First-principles data

HSE run on In7GaPAs7 (P1, No. 1), neutral vacancy on the As sublattice (site 2 of 7), relative to the pure elements, supercell of 32 atoms (remark: doubtful: it includes the strain energy of another functional's geometry) finished: E_f = 2.79 eV
PET-OMAD-S (machine-learned potential) run on Hf5C3Si2 (C2/m, No. 12), neutral vacancy on the C sublattice (site 2 of 2), relative to the pure elements, supercell of 30 atoms finished: E_f = 3.01 eV
r²SCAN run on Ti3CN2 (P4/nmm, No. 129), neutral vacancy on the Ti sublattice (next to 6 N), relative to the pure elements, supercell of 48 atoms finished: E_f = 3.55 eV
MS0 run on ordered Mg0.5Zn0.5O (Pmc21, No. 26), neutral interstitial Zn, relative to the pure elements, supercell of 32 atoms (remark: doubtful: it includes the strain energy of another functional's geometry) finished: E_f = 4.44 eV
HSE run on BaPbO3 (Imma), neutral Cu interstitial, 30-atom cell, from the pure elements (remark: doubtful: it includes the strain energy of another functional's geometry) finished: E_f = 1.69 eV
HSE run on Ti5Sn3O (P63/mcm, No. 193), neutral interstitial O, relative to the pure elements, supercell of 36 atoms (remark: doubtful: it includes the strain energy of another functional's geometry) finished: E_f = -2.46 eV
LDA run on CaZnGe (P31m, No. 157), neutral antisite Zn on the Ge sublattice (3-fold site), relative to the pure elements, supercell of 27 atoms (remark: doubtful: it includes the strain energy of another functional's geometry) finished: E_f = 1.30 eV
GGA-PBEsol run on CaMg8Al4 (C2/m), neutral O interstitial, 26-atom cell, from the pure elements finished: E_f = -4.79 eV
GGA-PBEsol run on Cd4SSe2Te (R3m), neutral Cd vacancy (next to 3 S and 1 Se), 32-atom cell, from the pure elements finished: E_f = 3.08 eV
r²SCAN run on In2Al2P3As (Fmm2, No. 42), neutral antisite Al on the In sublattice, relative to the pure elements, supercell of 32 atoms finished: E_f = -0.65 eV
r2SCAN+D3(BJ) run on YSc2In3N6 (P4/mmm, No. 123), neutral vacancy on the In sublattice (site 2 of 2), relative to the pure elements, supercell of 48 atoms finished: E_f = 5.05 eV
HSE run on In4Ga3P2As5 (R3m, No. 160), neutral antisite As on the P sublattice (site 1 of 2), relative to the pure elements, supercell of 42 atoms (remark: doubtful: it includes the strain energy of another functional's geometry) finished: E_f = -0.15 eV
PET-OMat-S (machine-learned potential) run on Ti2C (P-3m1, No. 164), neutral interstitial Ti, 27-site supercell, μ_Ti at the Ti-rich limit finished: E_f = 3.51 eV
r²SCAN run on HfOsP (P31m), neutral Os-on-Hf antisite, 27-atom cell, from the pure elements finished: E_f = 3.24 eV
GGA-PBEsol run on HfAu2 (I4/mmm, No. 139), neutral vacancy on the Hf sublattice, 27-site supercell, μ_Hf at the Hf-rich limit finished: E_f = 1.79 eV
GGA-PBEsol run on C15 ScIr2 (Fd-3m, No. 227), neutral vacancy on the Ir sublattice, 24-site supercell, μ_Ir at the Ir-rich limit finished: E_f = 2.09 eV
GGA-PBEsol run on Ga3AlP3Sb (R3m, No. 160), neutral antisite P on the Ga sublattice (next to 4 P), relative to the pure elements, supercell of 32 atoms (remark: doubtful) finished: E_f = 2.15 eV
r²SCAN run on RhCo2Ni3Al6 (Amm2), neutral Rh-on-Co antisite (site 1 of 2), 24-atom cell, from the pure elements finished: E_f = -1.15 eV
r2SCAN+D3(BJ)+SOC run on Sc3As2Te (P63/mmc), neutral As vacancy, 48-atom cell, from the pure elements (remark: doubtful: it includes the strain energy of another functional's geometry) finished: E_f = 4.52 eV
PET-OMat-S (machine-learned potential) run on Hf2TiS4Se2, neutral vacancy on the S sublattice (next to 3 Hf) in a sheet, relative to the pure elements, supercell of 27 atoms finished: E_f = 2.66 eV
GGA-PBEsol run on BaAu3Bi3 (P63/m, No. 176), neutral vacancy on the Au sublattice, relative to the pure elements, supercell of 28 atoms finished: E_f = 0.65 eV
r2SCAN+rVV10 run on SrPdAg4 (F-43m), neutral Ag-on-Pd antisite, 24-atom cell, from the pure elements finished: E_f = 0.06 eV
r²SCAN run on Ta2W2MoS10, neutral antisite Ta on the W sublattice (site 1 of 2) in a sheet, relative to the pure elements, supercell of 30 atoms finished: E_f = -0.75 eV
LDA run on KLaGeS4 (P21, No. 4), neutral vacancy on the Ge sublattice, relative to the pure elements, supercell of 28 atoms (remark: doubtful: it includes the strain energy of another functional's geometry) finished: E_f = 3.61 eV